DFT results

Zn3Pd3NiLa2Ge3 (P3m1, trigonal) was studied in GGA-PBE (remark: doubtful: it includes the strain energy of another functional's geometry), where its energy relative to the composition-weighted average of La2Pd4Zn3Ge3 and La2Ni4Zn3Ge3 in their P6/mmm forms equals 9.009 meV per atom.